Calculated properties

r2SCAN-D4//ωB97X-D3(BJ) gives the gas-phase ligand exchange Ir(acac)(CO)2 + TiCl4 → IrCl(CO)2 + Ti(acac)Cl3 (acac: acetylacetonate) (remark: not checked against measurements) an enthalpy change at 298 K from the separated reactants to the singlet activated complex of step 1 of 2 of 23.5 kJ/mol.

rev-vdW-DF2//r2SCAN+rVV10 predicts that the etch step *OH + *OH → *O + H2O(g) (H2O forming from OH and a neighbouring OH; once the site has reacted with 2 HBr) on bixbyite-structured In2O3 (111) surface without adsorbates (1.78 nm² slab model) (remark: not checked against measurements; the initial surface may have a lower form; the product is barely a minimum) has a reaction energy to the adsorbed final state, before desorption of 1.34 eV.

ωB97M-V//r2SCAN+rVV10 gives the reaction Fe(CO)5 → Fe(CO)4* + CO (neutral ligand's displacement) on hydroxylated monoclinic HfO2(-111) surface with terminal and bridging OH densities of 2.3 and 2.3 nm⁻², respectively (lateral cell area of 1.31 nm²) (remark: not checked against measurements) an adsorption energy prior to reaction, negative for binding of -0.95 eV, a net reaction energy including product desorption, from separated reactants to separated products of 0.25 eV, a ΔE_rxn from the separated reactants to the separated products, at the most favourable site found of -0.04 eV, a reaction energy from separated reactants to adsorbed products, before desorption of -0.27 eV and a desorption energy of the volatile product of 0.52 eV.

HSE06 ΔSCF on r2SCAN+rVV10 geometries gives a surface Ge atom (bonded to 3 Ge, and to Zr of the adsorbate; 0.4 Å below the adsorbate-free surface's top heavy atom; one of 2 alike) beside the adsorbed product of the step ZrCl4 → ZrCl3* + Cl* on bare Ge(100) in the p(2×2) buckled-dimer reconstruction (surface coverage 0.78 nm⁻²) (remark: its lab check passed, but had no case like this; a 3p hole stands in for the 3d one; the product may have lower forms) a BE(Ge 3d5/2) relative to E_vac of the surface prior to adsorption (single-line experimental calibration) of 33.37 eV and a XPS chemical shift of Ge 3d5/2 from the substrate component of -0.45 eV.

r²SCAN gives Cl diffusion in bulk hcp Ru (remark: this method missed its lab check) an energy of substitutional Cl relative to the lowest-energy Cl configuration there of 0.00 eV, a relative energy of the substitutional Cl–vacancy pair on Ru sites, referenced to the most stable Cl state there of 1.20 eV and an energy difference between the Cl interstitial or interstitialcy and the most stable state of Cl there of 3.12 eV.

r²SCAN gives brittle cleavage along a (001) sheet of Ti solutes occupying Mo lattice sites in MoSi2 [I4/mmm, tetragonal] (C11b structure, 2.44 Ti per nm² or 1 per 4 primitive cells of the plane, charge-neutral cell, cleaved between atomic planes 1.33 Å apart, Si-terminated on both sides) an unrelaxed separation energy at an opening displacement of 0.25 Å of 0.385 J/m2, an unrelaxed separation energy at an opening displacement of 0.45 Å of 0.990 J/m2, an unrelaxed separation energy at an opening displacement of 0.57 Å of 1.392 J/m2, an unrelaxed separation energy at an opening displacement of 0.65 Å of 1.661 J/m2, an unrelaxed separation energy at an opening displacement of 0.9 Å of 2.465 J/m2 and an unrelaxed separation energy at an opening displacement of 1.4 Å of 3.685 J/m2.

r2SCAN ΔSCF predicts that an O–Se defect pair (O_S–Se_S) in 2H-MoS2 [P63/mmc, hexagonal] (2H polytype, at the measured lattice, charge 0, atom: Se with 3 Mo at 2.51 to 2.54 Å, 5 S at 3.12 to 3.23 Å and 1 O at 3.19 Å, part of the defect) (remark: such values missed their lab check, which had only other elements) has a Se 3d binding energy minus that of selenium substituting for sulfur in charge state 0 of -0.04 eV, an initial-state component of the Se 3d XPS chemical shift, referenced to selenium substituting for sulfur in the 0 charge state of -0.04 eV and a Se 3d XPS shift due to final-state effects (referenced to selenium substituting for sulfur in the 0 charge state) of 0.00 eV.

ωB97M-V/C-PCM//B3LYP-D4 gives the aqueous-phase Si-O bond-breaking reaction between the H2PO4⁻ anion and SiF3-OH (microsolvated by 3 extra waters, 1 mol/L etchant, associative route) (remark: this method missed its lab check) a Gibbs free energy of activation ΔG‡ at 25 °C for the greatest climb from the reactants or any previously reached minimum of 43.3 kJ/mol and a log10 of the Eyring rate constant per bond (s⁻¹) at 25 °C and 1 M etchant of 5.2.

rev-vdW-DF2 gives the reaction SiH2I2* → SiHI2* + H* on Ru/Si-terminated CsCl-type RuSi(110) precovered with 12.3 O per nm² (0.97 nm² cell) (remark: the layer has a lower arrangement that the search missed; the surface itself rearranges; counts from the reactant's rearranged layer; the search may have missed a lower arrangement of the layer; may include a further rebuilding of the surface) a TS Si···H distance (bond cleavage) of 1.84 angstrom, a magnitude of the imaginary vibrational wavenumber at the saddle point, slab kept rigid of 117 1/cm, a transition-state net Bader charge of the adsorbate of -0.14 e and a zero-point energy correction to the forward activation energy of -0.06 eV.

harmonic transition-state theory on r2SCAN+rVV10//rev-vdW-DF2 gives Mo(CH2CHCH2)4* dissociation to Mo(CH2CHCH2)3(CH2CHCH)* + H* on NH/Mo(110) with 9.1 NH species/nm² (lateral cell area: 1.75 nm²) (remark: the same calculation in rev-vdW-DF2 missed its lab check on clean surfaces' barriers; the layer rearranges into a higher form than its reference, and a lower one may exist; the layer has a lower arrangement that the search missed; a lower path may have been missed; may be too fast, as any rise to the separated fragments isn't counted) a log10(k_f/s⁻¹) at 200 °C of 4.3, a log10(k_f/s⁻¹) at 300 °C of 5.9 and a log10(k_f/s⁻¹) at 400 °C of 7.0.

r2SCAN ΔSCF on HSE06 geometries predicts that an O atom (bonded to 1 H at 0.96 Å, 1 Zn at 2.00 Å and 1 In at 2.29 Å; bonded to the added H; 6.0 Å into the amorphous InGaZn4O7 from the interface) at Sn on Zn's site with added H (charge +3; 6.2 Å into the amorphous InGaZn4O7 from the interface) in a stack of amorphous Al2O3 on amorphous InGaZn4O7 (remark: atoms' shifts narrowly missed their lab check; one small model of the interface; includes a wider rearrangement of the stack) has a ΔE_B(O 1s) relative to the same atom in the defect-free system of 2.94 eV.

RPBE//r2SCAN+rVV10 predicts that the reaction Sn-O-H* + SiH3(NiPr2) → Sn-O-SiH3* + HNiPr2 (next cycle's ligand exchange; following O-H* + SnCl4 → O-SnCl3* + HCl and then O-SnCl3* + H2O → O-SnCl2(OH)* + HCl and then O-SnCl2(OH)* + H2O → O-SnCl(OH)2* + HCl and then O-SnCl(OH)2* + H2O → O-Sn(OH)3* + HCl; the grafted Sn is bonded to one O and one OH of the surface) on α-cristobalite SiO2(101) with a single-silanol density of 4.9 nm⁻² (lateral cell size 1.63 nm²) (remark: not checked against measurements; other bonds change too; the starting surface has a lower form) has a reaction energy after byproduct desorption, relative to the separated reactants of -0.91 eV, a reaction energy from isolated reactants to adsorbed products (before desorption) of -0.47 eV and an energy of desorption of the volatile reaction product of -0.44 eV.

rev-vdW-DF2 gives the reaction SiCH3* → CH3* + Si* on Si-terminated IrSi(011) (axes b < a < c) precovered with 12.7 Si per nm² (lateral cell area: 1.57 nm²) (remark: this method missed its lab check on clean surfaces' barriers) a transition-state destabilisation relative to the clean surface, both energies referenced to the gas (positive = less stable) of 0.91 eV.

r²SCAN gives Cl at the Ru(0001)/N-terminated wurtzite AlN(000-1) coincidence interface (on the most open Ru position, 1 solute per 0.76 nm², 4:3 surface-cell ratio, 30° in-plane rotation, AlN under 0.5% and 0.5% strain) (remark: not checked against measurements; an idealized interface, with no sites tried inside the AlN) a segregation energy from substitutional solution in bulk ruthenium (negative when the solute is bound) of -2.21 eV.

LAK with a full core hole on r2SCAN geometries gives an O atom (neighbours Ga at 1.94 Å (which has 5 O), Ga at 2.07 Å (5 O), In at 2.08 Å (5 O), In at 2.36 Å (6 O)) in non-crystalline In-Ga oxide of metal composition In:Ga = 2:1 (pristine, quenched model 4, 1 eV broadening, energies calibrated against the measured ZnO peak) (remark: not checked against measurements; a learned potential made the glass) an O K-edge XAS peak cross-section (1st of 3 peaks) of 0.95 Mb, an O K-edge XAS peak cross-section (peak 2 of 3) of 0.62 Mb and an O K-edge absorption cross section at the 3rd of 3 peaks of 0.82 Mb.

LAK on r2SCAN geometries predicts that a Zn atom (bonded to 4 O; 2.14 Å from the defect) at an O vacancy (charge +2; the missing O was bonded to 1 Ga and 2 Zn; nearest metals Ga at 1.8 Å, Zn at 2.1 Å, Zn at 2.5 Å, Zn at 3.2 Å and Zn at 3.6 Å) in amorphous Ga-Zn oxide (Ga:Zn = 1:5) (remark: such values missed their lab check; a learned potential made the glass) has a ⁶⁷Zn quadrupole coupling constant (C_Q) of 39.2 MHz.

r2SCAN with a full core hole predicts that an O atom (neighbours In at 2.05 Å (which has 4 O), In at 2.08 Å (5 O), In at 2.12 Å (6 O)) in low-density amorphous InGaZnO4 (4.75 g/cm³) (pristine, quenched model 8, 1 eV broadening, energies calibrated against the measured ZnO peak) (remark: not checked against measurements; a learned potential made the glass) has an O K-edge XAS peak cross-section (1st of 4 peaks) of 0.79 Mb, an O K-edge XAS peak cross-section (peak 2 of 4) of 0.87 Mb, an O K-edge absorption cross section at the 3rd of 4 peaks of 0.47 Mb and an O K-edge NEXAFS peak height (absolute cross section, 4th of 4 peaks) of 0.47 Mb.

optB88-vdW//rev-vdW-DF2 predicts that Ir(C2H4)2(acac) adsorbed on Ir(211) precovered with 6.6 CH3 per nm² (1.82 nm² cell, acac: acetylacetonate) (remark: the same calculation in rev-vdW-DF2 missed its lab check on clean surfaces) has a chemisorption or physisorption energy (negative if bound) of -1.02 eV.

LDA on PBEsol geometries gives In randomly substituted for Al in CuAl2 [I4/mcm, tetragonal] (concentration 37% on the aluminum sublattice, 24.8 per 100 sites overall) an electronic density of states at the Fermi energy, N(E_F) of 0.31 states/(eV atom).

DD-r2SCAN gives a Mg–Si defect pair (Mg_Si–Si_C) in 4H-SiC (on the quasi-cubic site of C and the quasi-cubic site of Si, net spin 1 μB at charge -1 and 0 μB at charge -2) (remark: the pair isn't bound at some charges; such barriers missed their lab check, and real ones can be far lower) a ΔE_b for electron capture, q = -1 (classical, from potential energy curves along the configuration coordinate) of 0.28 eV and an electron capture barrier from Marcus theory (initial charge state -1) of 0.27 eV.

HSE06-D3(BJ)//r2SCAN+rVV10 predicts that the etch step (*GeF)(*Si)2SiF + F(g) → (*Si)2SiF2 + *GeF• (F• breaking the Si-Ge dimer bond, from the Si side) on Si0.5Ge0.5(100)-2×1 capped with one F per dimer atom (one Si whose initial neighbour distances are F 1.59, Si 2.35, Si 2.36, Ge 2.47 Å, in a 1.22 nm² cell) (remark: not checked against measurements; one random arrangement of the alloy) has a product energy with respect to the separated reactants of -4.25 eV.

DD-r2SCAN gives Fe on La's site in hexagonal La2O3 [P-3m1] (net spin 6 μB at charge +1 and 5 μB at charge 0) (remark: the host itself traps this carrier about as well) an E(+/0) - E_VBM of 1.23 eV and an E_CBM - E(+/0) of 4.80 eV.

r2SCAN+rVV10 predicts that CF4 on GaN(0001), top Ga atoms three-quarters NH2-terminated and one-quarter NH3-terminated (adsorbed as the whole molecule, 0.95 per square nanometre) (remark: the slab has an unscreened polarization field) has a deformation energy of the substrate of 0.00 eV, an adsorbate distortion energy of 0.00 eV, an interaction energy between the deformed adsorbate and the deformed surface of -0.22 eV, a change in nonlocal dispersion energy on adsorption of -0.14 eV, a zero-point vibrational energy difference upon adsorption of 0.01 eV and a highest harmonic vibrational frequency of the adsorbate of 1232 1/cm.

PBEsol gives Ar randomly substituted for Al in NiAl [Pm-3m, cubic] (concentration 12% on the aluminum sublattice, 6.1 per 100 sites overall) (remark: the lattice partly rebuilt itself on relaxing; a cell changed shape, which a film might not allow) an electronic density of states at the Fermi energy, N(E_F) of 0.45 states/(eV atom).